Calculated properties

## ZnMnF4 in P4/mmm
DFT-PBE results
remark: doubtful
hole conductivity effective mass (directional harmonic mean): 3.892 m₀

## HfZrO4 in Pc, +0.8% uniaxial strain along [010]
DFT-PBEsol results
hole conductivity effective mass (directional harmonic mean): 1.991 m₀
strain energy per atom: 0.640 meV/atom
uniaxial tensile stress (negative in compression): 2.479 GPa

## KO6Ti2Y in Amm2, #38
LAK results
hole conductivity effective mass (directional harmonic mean): 1.342 m₀

## HfO9Pb3Zr2 in Cmmm, #65
DFT-PBEsol results
remark: doubtful
hole conductivity effective mass (directional harmonic mean): 0.476 m₀